DFT results

formula	case	functional	remark	result
aminated m-HfO$_2$(001) with 3.8 bridging NH$_2$/nm² and 3.8 bridging OH/nm²	surface Hf atom (bonded to 5 O and N, and to O of the adsorbate; 1.2 Å below the adsorbate-free surface's top heavy atom) beside intact adsorbed HCOOH, 0.95 nm⁻² coverage	PBEsol ΔSCF on r2SCAN+rVV10 geometries	its lab check passed, but had no case like this; the surface is metastable, as it has a lower form; at best metastable, as a reacted form is lower; less sure for a transition metal in a compound	Hf 4f7/2 binding energy shift relative to the substrate peak -0.07 eV
clean (111) facet of bixbyite-structured In$_2$O$_3$	Hf atom (in Cl3Hf; bonded to 3 Cl, and to 3 O of the surface) of reacted HfCl4 (split into Cl3Hf (on In and O) and Cl (on In)), 0.56 nm⁻² coverage	r2SCAN ΔSCF on r2SCAN+rVV10 geometries	not checked against measurements; other products may be lower; less sure for a transition metal in a compound	Hf 4f7/2 chemical shift referenced to the hafnium atom bonded to 4 Cl in the free HfCl$_4$ molecule -2.10 eV; initial-state contribution to the hafnium 4f7/2 chemical shift from hafnium with 4 bonded chlorine neighbours in HfCl$_4$ vapour -0.83 eV; final-state component ΔE$_{final}$ of the Hf 4f7/2 shift from Hf bonded to 4 Cl in HfCl$_4$ gas -1.27 eV